| crystal | space group | system | method | calculated smallest direct gap [eV] |
|---|---|---|---|---|
| BaTeF₆ | Fdd2, No. 43 | uniaxially strained by -2% along [010] | optB88-vdW | 5.261 |